Compound	Method	Remark	Result
Im-3m Nb(110) on Cmcm YBO3(100)	r²SCAN+rVV10	this method failed a lab check: work of separation	work of separation 1.72 J/m^2
Cu₂SiSe₃ (010) [Cc]/Si (110) [Fd3̄m] interface	r²SCAN+rVV10	-	work of separation 2.15 J/m^2; shortest interfacial contact distance 2.23 Å; interface dipole potential step ΔV -0.00853 eV